First-principles data

compound  symmetry  method  shear modulus G [GPa]  modulus of elasticity [GPa]
O1 Ru1 Zr3  Cmcm  r2SCAN  74  193
As4 Cr1 Hf4 Ni3  Pm  r2SCAN  77  199
Cr1 Cu5 Fe1 O13 Sc5  P3m1  r2SCAN+U  50  136
F6 Mo1 Na3  P2₁/c  r2SCAN  21  56